compound	symmetry	system	functional	mean lattice thermal conductivity in grains of 50 nm at 300 K by the Boltzmann equation in a learned potential, with one element's mass changed [W/(m K)]
ordered Hg0.5Cd0.5S	I-42d, No. 122	temperature: 300, grain: 50, mass of: Hg, mass: 112.4	Boltzmann equation in PET-MAD, on a structure that the potential relaxed and DFT didn't, with Hg's mass set to 112.4	0.76